Computed values

Task: estimate the GGA-PBEsol result for Au3NbTe4 (P-43m, cubic).
Answer: temperature coefficient of the bandgap dE_g/dT around 300 K, excluding thermal expansion -0.312 meV/K, optical dielectric constant ε∞ (PBEsol) 11.3, static dielectric constant (PBEsol) 12.3 and PBEsol mean polar optical phonon energy 10 meV